1. polar o-Hf$_{0.5}$Zr$_{0.5}$O$_{2}$ with 6.25% of the cations replaced by Be and 3.12% of the O sites left vacant as compensation, fully relaxed, single Hf$_{15}$Zr$_{15}$Be$_{2}$O$_{62}$ SQS: r²SCAN+rVV10 CN_eff(O) 3.1, average first-shell bond length of O 2.077 Å
2. free pair of neutral chromium and silver atoms, lowest-energy electronic solution found, head-on encounter, energy as E$_{CM}$: scalar-relativistic CCSD(T) (remark: not checked against measurements; less sure, as one determinant describes the pair poorly) turning-point distance for a collision energy of 1 eV 1.946 Å, turning-point distance for a collision energy of 3 eV 1.817 Å
3. InGaZnO$_{4}$ quenched into the amorphous state at 270 K ps⁻¹, O atom (bonded to 2 Ga and 1 Zn at 1.84 to 2.08 Å), undefected host, quenched structure no. 6: LAK on r²SCAN geometries (remark: such values missed their lab check; a learned potential made the glass; the sign means little, as η is near 1) ¹⁷O QCC (C_Q) -3.72 MHz
4. Ba3Ge2N2 in P21/m, r2SCAN structure, axes b < a < c: r²SCAN with spin–orbit coupling + Boltzmann transport with a constant mean free path (remark: not checked against measurements; without dispersion, so weakly bound layers or chains may lie too far apart) orbital contribution to the transverse MR ratio (3-axis avg., B·λ = 100 T·nm) 1.1 %, orbital contribution to the transverse MR ratio (3-axis avg., B·λ = 1000 T·nm) 63 %, orbital LMR at B × MFP = 100 T nm (mean of three axes) 1.2 %, orbital LMR at B × MFP = 1000 T nm (mean of three axes) 53 %
5. gas-phase insertion reaction of SiH$_{2}$ with SiH(CH$_{3}$)$_{3}$ giving CH$_{3}$SiH$_{2}$SiH(CH$_{3}$)CH$_{3}$: PW6B95-D3(BJ)//ωB97X-D3(BJ) (remark: the same calculation in ωB97M-V missed its lab check on activation energies) 298 K activation enthalpy for the singlet channel measured from the separated-reactant asymptote 25.5 kJ mol⁻¹
6. C$_{2}$H$_{5}$(a) → CH$_{3}$CH(a) + H(a) on the (110) face of CsCl-prototype RuSi terminated by both Ru and Si: rev-vdW-DF2 C-H separation at the saddle point for the dissociating bond 1.62 Å, ν‡ (magnitude of the imaginary frequency, fixed slab) 763 cm-1, net adsorbate charge at the transition state from Bader analysis -0.80 e, ZPVE correction to the forward barrier height -0.16 eV
7. La-substituted Al$_{0.67}$Sc$_{0.33}$N in the layered hexagonal phase, kept flat, with La at 8.33% cation-site occupancy, fully relaxed, single Al$_{28}$Sc$_{16}$La$_{4}$N$_{48}$ SQS: DFT-LDA (remark: not checked against measurements) energy relative to the wurtzite phase 108.2 meV per formula unit
8. (101) surface of α-cristobalite SiO$_{2}$ with a single-silanol density of 4.9 nm⁻², surface O atom (bonded to Si, and to N of the adsorbate; 0.1 Å below the adsorbate-free surface's top heavy atom) beside reacted NH (turned into NH2 (with H from the slab, on O)), areal coverage of 0.61 per square nanometer: r²SCAN+rVV10 (remark: other products may be lower) O–Si bond length 1.64 Å, oxygen–nitrogen bond distance to the adsorbate 1.44 Å